Q: What does r²SCAN+SOC give for Zn₂Cd₄Ca [I4/mmm, No. 139]?
A: The volume is 20.6 Å³/atom.

Q: What does GGA-PBEsol give for CdBi2HfO6 [R3] (on the lattice of MgBi2HfO6) (remark: without LO-TO splitting)?
A: The top optical phonon is 695 cm-1.

Task: estimate the r²SCAN+SOC result for Al₃GaPSb₃ [R3m, No. 160].
Answer: energy of formation -0.27 eV/atom

Q: What does GGA-PBEsol give for In₂PSb [Cm, No. 8]?
A: The bulk modulus is 53 GPa.

Task: estimate the HISS result for Al₂CuNiCo [P3m1, No. 156].
Answer: volume 12.8 Å³/atom

Task: estimate the mBEEF result for Ru₂TiHf [Fm-3m, No. 225] ((001) plane strained biaxially by +2.4%, remaining dimensions unchanged).
Answer: density of states within about 0.2 eV of the Fermi level 0.200 states/eV per atom, energy relative to the unstrained cell 25.74 meV/atom and mean in-plane stress, positive in tension 11.67 GPa

Task: estimate the MS-PBEl result for Os₄Si₃Ge [R3, No. 146].
Answer: energy of formation -0.18 eV/atom

Task: estimate the GGA-PBEsol result for Al₂Cu₂MgBa [P-3m1, No. 164].
Answer: density of states within about 0.2 eV of the Fermi level 0.506 states/eV per atom, shear modulus (Hill average) 30.70 GPa, Young's modulus (Hill average) 77.74 GPa, elastic constant C11 116.7 GPa, elastic constant C12 43.32 GPa and elastic constant C13 22.51 GPa